DFT results

We ran r2SCAN meta-GGA on an O atom (bonded to 3 Ga; 3.33 Å from the defect) at interstitial H (charge +1; as a hydroxyl; nearest metals Ga at 2.4 Å, Ga at 2.7 Å, Ga at 3.1 Å, Ga at 3.3 Å and Ga at 3.3 Å) in amorphous Ga2O3 (remark: such values missed their lab check; a learned potential made the glass) and found that its quadrupole coupling C_Q of ¹⁷O is 4.76 MHz and its field-gradient asymmetry η is 0.51. When an O atom (bonded to 1 Ga and 3 Zn; 2.89 Å from the defect) at interstitial H (charge -1; as a hydroxyl; nearest metals Ga at 2.4 Å, Ga at 2.6 Å, Zn at 2.6 Å, Zn at 2.8 Å and Zn at 3.0 Å) in amorphous GaZnO_x (Ga/Zn = 1/2) is calculated with r2SCAN meta-GGA (remark: such values missed their lab check; a learned potential made the glass; metals trap two of the electrons, and in HSE06 such forms are almost never as stable as charge +1), the quadrupole coupling C_Q of ¹⁷O is 1.53 MHz and the field-gradient asymmetry η is 0.63. We ran r2SCAN meta-GGA on an O atom (bonded to 1 In and 3 Zn; 3.56 Å from the defect) (the higher in coupling of 2 such) at interstitial H (charge -1; as a hydroxyl; nearest metals Zn at 2.3 Å, Zn at 2.6 Å, In at 2.7 Å, In at 2.9 Å and In at 2.9 Å) in amorphous multicomponent oxide with In, Ga and Zn cations in a mole ratio of 5:1:6 (remark: such values missed their lab check; a learned potential made the glass; it may ionize in a larger cell; metals trap two of the electrons, and in HSE06 such forms are almost never as stable as charge +1; includes a lasting rearrangement of the glass) and found that its quadrupole coupling C_Q of ¹⁷O is -1.52 MHz and its field-gradient asymmetry η is 0.87. When an O atom (bonded to 1 In and 2 Ga at 1.82 to 2.11 Å) in amorphous InGaO_x (In/Ga = 1/1) (pristine, quenched model 6) is calculated with r²SCAN with semicore states (remark: such values missed their lab check; a learned potential made the glass), the quadrupole coupling C_Q of ¹⁷O is 4.59 MHz. When an O atom (bonded to 2 Ga and 1 Zn; 3.43 Å from the defect) at an O vacancy (charge 0; the missing O was bonded to 1 In and 3 Ga; nearest metals Ga at 1.4 Å, In at 2.0 Å, Ga at 2.3 Å, Ga at 2.6 Å and Ga at 3.5 Å) in amorphous multicomponent oxide with In, Ga and Zn cations in a mole ratio of 1:2:1 is calculated with HSE06 on r²SCAN geometries (remark: such values missed their lab check; a learned potential made the glass), the quadrupole coupling C_Q of ¹⁷O is 4.87 MHz. When an O atom (bonded to 4 In; 3.36 Å from the defect) at two interstitial H from a split H2 (charge 0; as one H on metal and a hydroxyl; the metals nearest to either H are In at 1.9 Å, In at 2.4 Å, Ga at 2.4 Å, In at 2.5 Å and In at 2.9 Å) in amorphous InGaO_x (In/Ga = 3/1) is calculated with LAK on r²SCAN geometries (remark: such values missed their lab check; a learned potential made the glass; the sign means little, as η is near 1), the quadrupole coupling C_Q of ¹⁷O is -2.01 MHz. We ran r²SCAN with semicore states on an O atom (bonded to 1 In, 2 Ga and 1 Zn at 1.98 to 2.12 Å) in amorphous multicomponent oxide with In, Ga and Zn cations in a mole ratio of 2:3:1 (pristine, quenched model 6) (remark: such values missed their lab check; a learned potential made the glass) and found that its quadrupole coupling C_Q of ¹⁷O is -1.36 MHz. We ran HSE06 on r²SCAN geometries on an O atom (bonded to 3 In and 1 Ga; 2.81 Å from the defect) at an O vacancy holding one H (charge +1; as H on metal; the missing O was bonded to 2 In and 1 Ga; nearest metals Ga at 1.9 Å, In at 2.3 Å, In at 2.6 Å, In at 3.2 Å and In at 3.4 Å) in amorphous In-Ga oxide (In:Ga = 2:1) (remark: such values missed their lab check; a learned potential made the glass) and found that its quadrupole coupling C_Q of ¹⁷O is 1.76 MHz.